Computed values

## a 6-atom Au cluster on monolayer 1T-SnS2, lowest form found, unreacted with the surface
DFT-PBEsol results
remark: the same calculation in r2SCAN+rVV10 missed its lab check
energy per atom above the bulk-metal reference: 1.09 eV
per-atom atomisation energy of the adsorbed cluster into gas-phase atoms, leaving the clean slab: 2.64 eV
fragmentation energy into adsorbed clusters of 4 and 2 atoms: 1.88 eV
fragmentation energy into adsorbed clusters of 3 and 3 atoms: 0.91 eV

## a 3-atom Re cluster on monolayer MoTe2, lowest form found, unreacted with the surface
DFT-PBEsol results
remark: the same calculation in r2SCAN+rVV10 missed its lab check; rests on an intact structure that is metastable against reacting with the surface; a cluster changed between flat and heaped in this method; the flat form isn't level
energy per atom above the bulk-metal reference: 4.33 eV
per-atom atomisation energy of the adsorbed cluster into gas-phase atoms, leaving the clean slab: 4.45 eV

## 2-atom Zn cluster on bare β-Si3N4(0001), putative global minimum, unreacted with the surface
rev-vdW-DF2 results
remark: the same calculation in r2SCAN+rVV10 missed its lab check; the surface is metastable, as it has a lower form; the flat form isn't level
energy per atom above the bulk-metal reference: -0.09 eV
per-atom atomisation energy of the adsorbed cluster into gas-phase atoms, leaving the clean slab: 1.19 eV

## a 4-atom Co cluster on bare monoclinic WO3(001), lowest form found, unreacted with the surface
DFT-PBEsol results
remark: the same calculation in r2SCAN+rVV10 missed its lab check
energy per atom above the bulk-metal reference: 1.48 eV
per-atom atomisation energy of the adsorbed cluster into gas-phase atoms, leaving the clean slab: 4.34 eV
fragmentation energy into adsorbed clusters of 2 and 2 atoms: -0.15 eV

## Pd ad-cluster of 6 atoms on Pt(111), putative global minimum, unreacted with the surface
RPBE results
remark: the same calculation in r2SCAN+rVV10 missed its lab check; this method wrongly makes the bulk metal magnetic
energy per atom above the bulk-metal reference: 0.25 eV

## a 3-atom Mg cluster on α-cristobalite SiO2(101) with 2.4 OSiMe3 and 2.4 OH per nm², lowest form found, unreacted with the surface
DFT-PBEsol results
remark: the same calculation in r2SCAN+rVV10 missed its lab check; may include a change of the surface itself; an atom lies within the surface
energy per atom above the bulk-metal reference: 1.35 eV
per-atom atomisation energy of the adsorbed cluster into gas-phase atoms, leaving the clean slab: 0.36 eV

## 5-atom Rh nanocluster on the CH3-capped Si(111) surface, one CH3 per top Si atom, putative global minimum, unreacted with the surface
DFT-PBEsol results
remark: the same calculation in r2SCAN+rVV10 missed its lab check; an atom lies within the surface; may include a change of the surface itself; the lowest form lies wholly beneath the top layer; a much lower form may have been missed; the flat form isn't level
energy per atom above the bulk-metal reference: -0.12 eV
per-atom atomisation energy of the adsorbed cluster into gas-phase atoms, leaving the clean slab: 6.80 eV

## Pd_2 cluster on the clean InP(110) surface, putative ground state, reactive adsorption included
rev-vdW-DF2 results
remark: the same calculation in r2SCAN+rVV10 missed its lab check; an atom lies within the surface; it reacts with the surface, and a lower structure may well be missing
energy per atom above the bulk-metal reference: 0.35 eV
per-atom atomisation energy of the adsorbed cluster into gas-phase atoms, leaving the clean slab: 3.68 eV

## a 3-atom Rh cluster on θ-TaN(0001), with a full layer of NH in the places of the next N, lowest form found, unreacted with the surface
DFT-PBEsol results
remark: the same calculation in r2SCAN+rVV10 missed its lab check; an idealized termination
energy per atom above the bulk-metal reference: 2.25 eV
per-atom atomisation energy of the adsorbed cluster into gas-phase atoms, leaving the clean slab: 4.43 eV

## a 4-atom Pd cluster on bare TiC(100), lowest form found, unreacted with the surface
r2SCAN+rVV10 results
remark: this method missed its lab check; this method wrongly makes the bulk metal magnetic
energy per atom above the bulk-metal reference: 0.52 eV

## a 3-atom Zn cluster on a free monolayer of MoS2, with one top S in 16 missing, lowest form found, unreacted with the surface
r2SCAN+rVV10 results
remark: this method missed its lab check
energy per atom above the bulk-metal reference: 0.67 eV
per-atom atomisation energy of the adsorbed cluster into gas-phase atoms, leaving the clean slab: 1.02 eV

## Ni_4 cluster on the clean RuO2(110) surface, putative global minimum, unreacted with the surface
DFT-PBEsol results
remark: the same calculation in r2SCAN+rVV10 missed its lab check; the program warned about an electronic state; the slab's magnetism may be an artefact
energy per atom above the bulk-metal reference: 1.08 eV
per-atom atomisation energy of the adsorbed cluster into gas-phase atoms, leaving the clean slab: 4.38 eV